{"formula": "AlAsIn2Se3", "sg": "Cm, monoclinic", "xc": "r2SCAN+rVV10", "rms vibrational amplitude of In in the a direction at 298 K [Å]": 0.118, "RMS atomic displacement (In, b axis, 298 K) [Å]": 0.116, "rms thermal displacement of In atoms parallel to c at 298 K [Å]": 0.121, "rms vibrational amplitude of Al in the a direction at 298 K [Å]": 0.112, "RMS atomic displacement (Al, b axis, 298 K) [Å]": 0.110, "rms thermal displacement of Al atoms parallel to c at 298 K [Å]": 0.104}